When the NH2NH adsorbate on Rh(111) precovered with acetylacetonate (acac) at an areal density of 1.9 nm⁻² (1.57 nm² cell, acac: acetylacetonate) is calculated with rev-vdW-DF2, the net atoms-in-molecules (AIM) charge of the adsorbate is -0.10 e, the work function change upon adsorption, ΔΦ is -0.32 eV and the highest harmonic wavenumber of the adsorbate is 3343 cm-1.
We ran DD-PBE0 on amorphous InGaZnO4 of low density (5.53 g/cm³) (remark: a learned potential made the glass; larger cells give narrower gaps) and found that its calculated Eg including tail states is 3.63 eV.
We ran HSE on intermetallic CaGaSn in P6_3/mmc, no. 194 (r2SCAN structure) and found that its G/A (ballistic) across (0001) is 0.0777 ×10¹⁵ S/m², its G/A (ballistic) across (10-10) is 0.0700 ×10¹⁵ S/m², its G/A (ballistic) across (11-20) is 0.0679 ×10¹⁵ S/m² and its G/A (ballistic) across (10-11) is 0.0713 ×10¹⁵ S/m².
We ran LDA on polar o-Hf0.5Zr0.5O2 with 18.8% of the cations replaced by Bi and 4.69% of the O sites left vacant as compensation (stress-free, one quasi-random Hf13Zr13Bi6O61 cell) (remark: not checked against measurements) and found that its unit-cell edge length a is 5.251 Å, its unit-cell parameter b is 5.080 Å and its c lattice parameter is 5.105 Å.
We ran r2SCAN+rVV10 on fluorinated wurtzite ZnO(0001), with 5.6 bridging F per nm², after adsorbing 3.7 HF per nm² (1.08 nm² cell) (remark: a rebuilt layer, which a real surface needn't reach; from a provisional projection; the polar slab has an unscreened field) and found that its mean ICOHP per F–Zn bond for added F coordinated to 4 Zn and lying more than 0.6 Å below at least one of them is -0.88 eV and its average F-Zn bond order (ICOBI) for added F bonded to 4 Zn (at least one of them more than 0.6 Å above the F) is 0.09.
We ran LAK on r2SCAN geometries on an O atom (neighbours Ga at 1.89 Å (which has 3 O), Ga at 1.92 Å (4 O), In at 2.24 Å (6 O); 2.03 Å from the defect) at an O vacancy holding one H (charge 0; as H on metal; the missing O was bonded to 3 Ga; nearest metals Ga at 1.6 Å, Ga at 1.9 Å, Ga at 2.3 Å, Ga at 3.4 Å and Ga at 3.6 Å) in amorphous In-Ga oxide (In:Ga = 1:5) (remark: not checked against measurements; a learned potential made the glass; this form is never the stable one in HSE06) and found that its contact hyperfine parameter for O-17 is -61.4 MHz, its smallest-magnitude principal value of the ¹⁷O hyperfine tensor is -48.4 MHz, its intermediate-magnitude principal value of the ¹⁷O hyperfine tensor is -48.5 MHz and its largest-magnitude ¹⁷O A-tensor principal component is -87.2 MHz.
We ran HISS on V_O in a-In-Zn-O (In:Zn = 1:1) (remark: a learned potential made the glass; leaves out levels buried in the valence band; some of its traps are shallow in r2SCAN, and may ionise in a larger cell) and found that its σ(occupied KS defect level) over sites, q = 0 is 0.47 eV.
When a single gas-phase pair of neutral S and In atoms (lowest electronic state found, relative to the separate atoms) is calculated with scalar-relativistic ωB97M-V (remark: not checked against measurements), the energy relative to the separated atoms at R = 1.3 Å is 32.74 eV, the energy relative to the separated atoms at R = 1.4 Å is 20.69 eV, the energy relative to the separated atoms at R = 1.5 Å is 12.34 eV, the energy relative to the separated atoms at R = 1.6 Å is 6.590 eV, the energy relative to the separated atoms at R = 1.8 Å is 0.141 eV and the energy relative to the separated atoms at R = 2 Å is -2.436 eV.
We ran GGA-PBEsol on Ni diffusion along the Σ5 (001) twist grain boundary in fcc Cu (remark: the same calculation in r2SCAN missed its lab check; may depend on the cell's width) and found that its diffusion activation energy along [310], including any defect formation is 1.04 eV, its diffusion activation energy along [-130], including any defect formation is 1.04 eV, its activation energy in the easiest direction minus the bulk value is -1.34 eV and its Qgb,min − Q_bulk + E_seg is -1.32 eV.
When nickel incorporated on the tungsten sublattice in tungstenite (tungsten disulfide) in P6_3/mmc, no. 194 is calculated with r2SCAN+rVV10 with HSE06 band edges (remark: less sure for a partly filled d or f shell; a lower state may be missing; this method missed its lab check), the transition level ε(0/1-) measured from the VBM is 0.69 eV and the transition level ε(0/1-) measured down from the CBM is 0.89 eV.
We ran DD-PBE0 on HSE06 geometries on nitrogen at an interstitial site adjacent to silicon incorporated on the hafnium sublattice in monoclinic hafnium oxide (charge 0, spin 1/2, about C1 symmetry, nucleus: Hf with 7 O at 2.00 to 2.19 Å, 3.07 Å from the atom with the most spin) (remark: this charge is never the stable one) and found that its Voronoi spin population of the atom is 0.009 electrons.
We ran ωB97X-D3(BJ) on gaseous SiMe(NEt2)⁺ (doublet, cation of: (diethylamido)(methyl)silicon) and found that its charge on the Si atom from Hirshfeld population analysis (HPA) is 0.59 e, its methyl ligand Hirshfeld charge q(Me) is 0.11 e, its total Hirshfeld charge of the N(C2H5)2 fragment is 0.29 e, its Hirshfeld spin population ρ_spin(Si) is 0.73, its Hirshfeld spin population ρs(CH₃) is 0.17 and its Hirshfeld ρ_spin(NEt2) is 0.11.